Calculated properties

otherwise H-covered Si(001)-(2×1) with an in-plane strain of +3.0%, reaction Cl* + H* → HCl(g) (recombinative desorption) with one atom from each of two neighbouring top atoms that aren't dimerised (SiH-Cl and SiH-H), 2.51 nm² supercell
functional: r2SCAN+rVV10
transition-state interatomic distance of the Cl–H bond made in the reaction: 1.91 Å
R(Si-H) in the transition-state geometry, bond broken: 1.72 Å
R(Si-Cl) in the transition-state geometry, bond broken: 3.15 Å
lower-bound estimate of the transition structure's imaginary frequency: 638 cm⁻¹

otherwise H-covered Ge(001)-2×1, with its top layer of Si, reaction Cl* + H* → HCl(g) (recombinative desorption) at neighbouring atoms of two dimers in one row (Si-Cl and Si-H), 2.56 nm² cell
functional: r2SCAN+rVV10
remark: the saddle may be that of another motion
transition-state interatomic distance of the Cl–H bond made in the reaction: 1.37 Å
R(Si-H) in the transition-state geometry, bond broken: 2.16 Å
R(Si-Cl) in the transition-state geometry, bond broken: 3.70 Å
lower-bound estimate of the transition structure's imaginary frequency: 25 cm⁻¹

otherwise H-covered 4H-SiC(0001) with bilayer steps, reaction Cl* + H* → HCl(g) (recombinative desorption) at an atom of a step's edge and the lower terrace's nearest (C-Cl and Si-H), 2.62 nm² cell
functional: r2SCAN+rVV10
transition-state interatomic distance of the Cl–H bond made in the reaction: 1.87 Å
R(Si-H) in the transition-state geometry, bond broken: 1.58 Å
R(C-Cl) in the transition-state geometry, bond broken: 2.97 Å
lower-bound estimate of the transition structure's imaginary frequency: 694 cm⁻¹

otherwise H-covered Si(001)-2×1, with one Sb atom just under the site, reaction Cl* + H* → HCl(g) (recombinative desorption) at the two atoms of one dimer (Si-Cl and Si-H), 2.36 nm² cell
functional: r2SCAN+rVV10
transition-state interatomic distance of the Cl–H bond made in the reaction: 1.61 Å
R(Si-H) in the transition-state geometry, bond broken: 1.73 Å
R(Si-Cl) in the transition-state geometry, bond broken: 3.37 Å
lower-bound estimate of the transition structure's imaginary frequency: 614 cm⁻¹